With r2SCAN, we obtain for Lu3BBi (space group Pm-3m) a formation energy of -0.55 eV/atom.
With r2SCAN, we obtain for cubic Laves phase LaOs2 a formation energy of -0.03 eV/atom.
With PBE, we obtain for LuHfS2 (space group P6_3/mmc) a formation energy of -1.57 eV/atom.
With r2SCAN, we obtain for KPt4Ge2 (space group Cmmm) (no spin) a formation energy of -0.37 eV/atom.